At the r2SCAN level, monoclinic Ag3Cd2O6Sb in C2/m (with the lattice vectors of Ag3Cd2BiO6) shows an elastic-constant Debye temperature TD of 277.5 K.